Calculated properties

## amorphous SiO₂ surface with a Si-CH₃ density of 4.1 nm⁻², reaction aniline → NHPh* + H* (by N-H scission, opening one of the surface's Si-O bonds), 1.45 nm² supercell, gas pressure 10 Pa
transition-state theory on ωB97M-V//r²SCAN+rVV10 results
remark: r2SCAN+rVV10 missed its lab check on sticking probabilities; may include the release of crowding strain; one patch of a glass that a learned potential made; the saddle covers only part of the step; the slab may have a lower form
Arrhenius activation energy for reaction from the adsorbed state (250 °C): 1.23 eV
log10 of the rate constant from the adsorbed state in s⁻¹ at 250 °C: -0.3
log10 kr (reverse reaction, kr in s⁻¹) at 250 °C: 4.5
lg(rf / s⁻¹) per site, reverse reaction excluded, T = 250 °C: -5.0

## clean Ru(0001), reaction Ru(EtCp)2 → C14H17Ru* + H* (by C-H scission; Ru(EtCp)2 = bis(ethylcyclopentadienyl)ruthenium) at a full inhibitor layer of diethyl sulfide (bound by Et2S → C2H5S* + C2H5*; 2.5 per nm²), 1.57 nm² supercell, gas pressure 10 Pa
transition-state theory on optB88-vdW//r²SCAN+rVV10 results
remark: not checked against measurements; an unconfirmed saddle; the inhibitors move aside, over an unknown barrier; with estimated vibrations
Arrhenius activation energy for reaction from the adsorbed state (250 °C): 1.17 eV
log10 of the rate constant from the adsorbed state in s⁻¹ at 250 °C: 1.6
log10 kr (reverse reaction, kr in s⁻¹) at 250 °C: 10.6
log10 of the reaction probability per impingement at T = 250 °C: -7.9